Calculated properties

- Sc2InS [R-3m], +3% uniaxial strain along [1-100], other dimensions held: WC density of electronic states g(E) within roughly 0.2 eV on either side of the Fermi level 0.529 states/eV per atom, average Fermi velocity 3.762 10⁵ m/s
- orthorhombic ordered Mg$_{0.25}$Hg$_{0.75}$Se$_{0.5}$Te$_{0.5}$ [Cmmm]: r²SCAN density of electronic states g(E) within roughly 0.2 eV on either side of the Fermi level 0.385 states/eV per atom
- WC [Fm-3m]: PBEsol density of electronic states g(E) within roughly 0.2 eV on either side of the Fermi level 0.518 states/eV per atom
- hexagonal CoCuBi$_{3}$ [P6$_{3}$mc]: PBEsol density of electronic states g(E) within roughly 0.2 eV on either side of the Fermi level 0.754 states/eV per atom
- Ge2Ga2S5 [P-3m1], -1.2% biaxial strain in the (0001) plane: rev-vdW-DF2 density of electronic states g(E) within roughly 0.2 eV on either side of the Fermi level 0.123 states/eV per atom, strain energy 2.380 meV per atom, average of the two in-plane principal stresses (tension taken as positive) -1.657 GPa
- RhCo6Pt [P4/mmm], -1.5% biaxial strain in the (100) plane: PBEsol density of electronic states g(E) within roughly 0.2 eV on either side of the Fermi level 1.280 states/eV per atom, spin polarisation near the Fermi level -48.02 %, highest spin magnetic moment among all atomic sites 1.765 Bohr magnetons, average of the two in-plane principal stresses (tension taken as positive) -4.395 GPa
- RuCo3Ni3 [R3m]: r²SCAN+rVV10 (remark: doubtful: the average over energy may be far from the value at the Fermi level itself, and can even change the other way) density of electronic states g(E) within roughly 0.2 eV on either side of the Fermi level 1.125 states/eV per atom
- ScAuSn [P-6m2]: r²SCAN density of electronic states g(E) within roughly 0.2 eV on either side of the Fermi level 0.468 states/eV per atom, average Fermi velocity 5.376 10⁵ m/s, ΔE relative to P$\bar{6}$2m 6.99 meV per atom
- rhombohedral Nb$_{2}$RuCo$_{3}$ [R$\bar{3}$m], +3% biaxial strain in the (0001) plane: PBEsol density of electronic states g(E) within roughly 0.2 eV on either side of the Fermi level 1.620 states/eV per atom, strain energy 30.77 meV per atom, average of the two in-plane principal stresses (tension taken as positive) 12.22 GPa
- tetragonal CaMnO$_{2}$ [P4/mmm]: LDA (VWN) (remark: not the ground state) density of electronic states g(E) within roughly 0.2 eV on either side of the Fermi level 0.358 states/eV per atom, average Fermi velocity 2.614 10⁵ m/s, spin polarisation near the Fermi level -53.65 %, highest spin magnetic moment among all atomic sites 2.972 Bohr magnetons
- 1T-TiTe2 [P-3m1], +1% uniaxial strain along [11-20]: HSE06+D3(BJ) density of electronic states g(E) within roughly 0.2 eV on either side of the Fermi level 0.307 states/eV per atom, average Fermi velocity 5.477 10⁵ m/s, strain energy 0.571 meV per atom, uniaxial stress (+ tensile, − compressive) 0.809 GPa
- hexagonal HfNiAl [P$\bar{6}$2m], -2.4% uniaxial strain along [1-100]: PBEsol density of electronic states g(E) within roughly 0.2 eV on either side of the Fermi level 0.483 states/eV per atom, uniaxial stress (+ tensile, − compressive) -1.627 GPa
- tetragonal Fe$_{5}$Ir$_{4}$ [I4/mmm]: mBEEF (remark: not the ground state) density of electronic states g(E) within roughly 0.2 eV on either side of the Fermi level 0.975 states/eV per atom, spin polarisation near the Fermi level -5.92 %, highest spin magnetic moment among all atomic sites 2.775 Bohr magnetons
- In2CAt2 [P-3m1]: OFR2 density of electronic states g(E) within roughly 0.2 eV on either side of the Fermi level 0.346 states/eV per atom
- CsCl-type IrAl: HSE06 (remark: doubtful: the average over energy may be far from the value at the Fermi level itself, and can even change the other way) density of electronic states g(E) within roughly 0.2 eV on either side of the Fermi level 0.151 states/eV per atom
- Y5Cu4Al [P4/mmm]: LDA density of electronic states g(E) within roughly 0.2 eV on either side of the Fermi level 0.634 states/eV per atom
- NiPt3 [P4/nmm]: r²SCAN density of electronic states g(E) within roughly 0.2 eV on either side of the Fermi level 1.295 states/eV per atom, spin polarisation near the Fermi level -17.11 %, highest spin magnetic moment among all atomic sites 0.817 Bohr magnetons
- CoAuSn2 [P-3m1]: rSCAN density of electronic states g(E) within roughly 0.2 eV on either side of the Fermi level 0.522 states/eV per atom, average Fermi velocity 6.723 10⁵ m/s
- ZrRhAu [I4mm]: PBEsol density of electronic states g(E) within roughly 0.2 eV on either side of the Fermi level 0.650 states/eV per atom, average Fermi velocity 2.956 10⁵ m/s
- tetragonal FeRhPd$_{2}$ [P4/mmm]: v2-sregTM density of electronic states g(E) within roughly 0.2 eV on either side of the Fermi level 0.775 states/eV per atom, average Fermi velocity 3.784 10⁵ m/s, spin polarisation near the Fermi level -7.84 %, highest spin magnetic moment among all atomic sites 3.245 Bohr magnetons
- orthorhombic Ca$_{2}$Ir$_{2}$Al [Immm]: OFR2 density of electronic states g(E) within roughly 0.2 eV on either side of the Fermi level 0.426 states/eV per atom
- AgSnSb [P3m1], -0.5% biaxial strain in the (0001) plane: HSE06 density of electronic states g(E) within roughly 0.2 eV on either side of the Fermi level 0.357 states/eV per atom, average Fermi velocity 9.446 10⁵ m/s
- tetragonal Zr$_{5}$Se$_{4}$ [I4/m]: GAM density of electronic states g(E) within roughly 0.2 eV on either side of the Fermi level 0.651 states/eV per atom
- Zr2GeP3 [P-4m2], on the lattice of Zr2GeAs3: N12-SX density of electronic states g(E) within roughly 0.2 eV on either side of the Fermi level 0.270 states/eV per atom
- monoclinic HfNb$_{2}$MoC$_{4}$ [C2/m]: HSE06 density of electronic states g(E) within roughly 0.2 eV on either side of the Fermi level 0.306 states/eV per atom
- cubic CrRu$_{3}$ [Pm$\bar{3}$m], +0.8% uniaxial strain along [001]: HSE06 density of electronic states g(E) within roughly 0.2 eV on either side of the Fermi level 0.674 states/eV per atom
- rhombohedral Ru$_{3}$PtAl$_{4}$ [R$\bar{3}$m]: HSE06 density of electronic states g(E) within roughly 0.2 eV on either side of the Fermi level 0.193 states/eV per atom
- monoclinic CaCuO$_{2}$ [P2$_{1}$/m]: OFR2 density of electronic states g(E) within roughly 0.2 eV on either side of the Fermi level 0.239 states/eV per atom
- epsilon-Ag$_{3}$Sn, -2% biaxial strain in the (100) plane: vdW-DF-C09 density of electronic states g(E) within roughly 0.2 eV on either side of the Fermi level 0.265 states/eV per atom
- orthorhombic Mn$_{4}$Co$_{3}$Ni [Amm2], on the lattice of Ti4Co3Ni: r²SCAN density of electronic states g(E) within roughly 0.2 eV on either side of the Fermi level 0.341 states/eV per atom, spin polarisation near the Fermi level -3.55 %, highest spin magnetic moment among all atomic sites 3.747 Bohr magnetons
- cubic Ta$_{6}$IrRh [Pm$\bar{3}$]: PBEsol density of electronic states g(E) within roughly 0.2 eV on either side of the Fermi level 0.458 states/eV per atom, polycrystalline shear modulus in the Voigt-Reuss-Hill approximation 124.2 GPa, VRH-averaged elastic modulus E 320.2 GPa, single-crystal elastic constant C11 504.9 GPa, single-crystal elastic constant C12 125.8 GPa, single-crystal elastic constant C44 93.05 GPa
- PbHgTe2 [P4/mmm]: HSE06 density of electronic states g(E) within roughly 0.2 eV on either side of the Fermi level 0.354 states/eV per atom